Calculations on the (11-20) surface plane of gold tin antimonide (Au2SnSb) (R-3m) (thickness t = 4.1 Å) with HSE06 (remark: doubtful: it includes the strain energy of another functional's geometry) yield a surface energy per unit area of 0.56 J/m². Calculations on the tetragonal yttrium niobate (001) surface (I4_1/a) (thickness t = 13.6 Å) with HSE06 yield a surface energy per unit area of 0.86 J/m². With MACE-MPA-0 (machine-learned potential), we obtain for the (001) surface of Ti5NbZn6 (Immm) (5.9 Å film) a surface energy per unit area of 1.59 J/m². With HSE06, we obtain for the (100) surface plane of indium bismuth telluride (In3BiTe4) (I4/mmm) (thickness t = 15.6 Å) (remark: doubtful: it includes the strain energy of another functional's geometry) a surface energy per unit area of 0.22 J/m². Calculations on the (101) surface of Zr2Sn (I4/mcm) (8.7 Å film) with PET-OMat-S (machine-learned potential) yield a surface energy per unit area of 1.39 J/m². With PBEsol, we obtain for the GeO4Ti (100) surface (I-4m2) (thickness t = 7.4 Å) a surface energy per unit area of 0.81 J/m². With PBEsol, we obtain for the (110) surface plane of ruthenium tungsten oxide (RuWO5) (Amm2) (thickness t = 5.4 Å) a surface energy per unit area of 0.61 J/m². With HSE06, we obtain for the intermetallic Ca2Mg3La (101) surface (P4/mmm) (thickness t = 11.1 Å) (remark: doubtful: it includes the strain energy of another functional's geometry) a surface energy per unit area of 0.75 J/m². Calculations on the CdPb3S2Se2 (11-20) surface (R-3m) (thickness t = 6.2 Å) with SCAN+rVV10 (remark: doubtful: it includes the strain energy of another functional's geometry) yield a surface energy per unit area of 0.56 J/m². Calculations on the intermetallic Sr2PtIn6 (0001) surface (P-3m1) (thickness t = 12.6 Å) with SCAN+rVV10 (remark: doubtful: it includes the strain energy of another functional's geometry) yield a surface energy per unit area of 0.91 J/m². Calculations on the (001) surface plane of barium silver aluminum selenide (BaAg2AlSe4) (I222) (thickness t = 12.0 Å) with PBEsol yield a surface energy per unit area of 0.35 J/m². With HISS, we obtain for the (010) surface of FeCo5Al6 (Cmmm) (12.0 Å film) (remark: doubtful: it includes the strain energy of another functional's geometry) a surface energy per unit area of 2.86 J/m². Calculations on the (10-11) surface plane of Fe3Al (triiron aluminide) (P6_3/mmc) (thickness t = 9.0 Å) with r2SCAN yield a surface energy per unit area of 2.29 J/m². With MACE-MPA-0 (machine-learned potential), we obtain for the (100) surface plane of aluminum bismuth oxide (AlBiO4) (Cmmm) (thickness t = 6.5 Å) a surface energy per unit area of 1.00 J/m². With PBEsol, we obtain for the (100) surface of MnNiCu2 (I-4m2) (5.4 Å film) a surface energy per unit area of 2.17 J/m². With HSE06, we obtain for the (010) surface plane of lanthanum cobalt platinum germanide (La2CoPtGe4) (Amm2) (thickness t = 4.3 Å) (remark: doubtful: it includes the strain energy of another functional's geometry) a surface energy per unit area of 1.25 J/m². With r2SCAN, we obtain for the honeycomb lithium iridate (010) surface (thickness t = 12.6 Å) a surface energy per unit area of 2.61 J/m². Calculations on the (100) surface of BaAl2S4 (P4/nbm) (15.3 Å film) with HSE06 yield a surface energy per unit area of 0.22 J/m². Calculations on the S4Sc5Si (110) surface (I4/m) (thickness t = 5.8 Å) with HSE06 (remark: doubtful: it includes the strain energy of another functional's geometry) yield a surface energy per unit area of 0.85 J/m². With PBEsol, we obtain for the (10-11) surface of Sc4HfAl2 (R-3m) (8.2 Å film) a surface energy per unit area of 1.62 J/m². With r2SCAN, we obtain for the intermetallic Nb6WRh (100) surface (I4/mmm) (thickness t = 11.4 Å) a surface energy per unit area of 2.51 J/m². With MACE-MPA-0 (machine-learned potential), we obtain for the intermetallic Sc2Pd2Sn (0001) surface (R-3m) (thickness t = 9.8 Å) a surface energy per unit area of 1.08 J/m². With vdW-DF-cx, we obtain for the (100) surface plane of rubidium antimonide (RbSb) (P2_12_12_1) (thickness t = 10.8 Å) (remark: doubtful: it includes the strain energy of another functional's geometry) a surface energy per unit area of 0.43 J/m². With HISS, we obtain for the (101) surface of Sc3Ru2Al (P4/mmm) (9.2 Å film) (remark: doubtful: it includes the strain energy of another functional's geometry) a surface energy per unit area of 2.20 J/m². Calculations on the Au6Bi2Ge (10-10) surface (P-3m1) (thickness t = 10.1 Å) with LDA (remark: doubtful: it includes the strain energy of another functional's geometry) yield a surface energy per unit area of 0.77 J/m². With r2SCAN+rVV10, we obtain for the CrGe2LiO6 (001) surface (C2/c) (thickness t = 5.1 Å) (remark: doubtful: it includes the strain energy of another functional's geometry) a surface energy per unit area of 1.60 J/m². With BEEF-vdW, we obtain for the (001) surface of LuSn2 (Cmcm) (6.4 Å film) (remark: doubtful: it includes the strain energy of another functional's geometry) a surface energy per unit area of 0.91 J/m². With BEEF-vdW, we obtain for the (101) surface of PuTe2 (P4/nmm) (7.8 Å film) (remark: doubtful: it includes the strain energy of another functional's geometry) a surface energy per unit area of 0.50 J/m². With HSE06, we obtain for the (110) surface of Ba3Ca (P4/mmm) (10.1 Å film) (remark: doubtful: it includes the strain energy of another functional's geometry) a surface energy per unit area of 0.33 J/m². Calculations on the intermetallic WPd4Au (110) surface (Pmmm) (thickness t = 4.5 Å) with r2SCAN+D3(BJ)-ATM+SOC (remark: doubtful: it includes the strain energy of another functional's geometry) yield a surface energy per unit area of 1.80 J/m². Calculations on the (001) surface of Ba3Pd4Zn4 (I-43m) (7.9 Å film) with optB88-vdW (remark: doubtful: it includes the strain energy of another functional's geometry) yield a surface energy per unit area of 0.90 J/m². Calculations on the intermetallic Sc4FeZn3 (110) surface (P4/mmm) (thickness t = 4.5 Å) with PBEsol yield a surface energy per unit area of 1.43 J/m².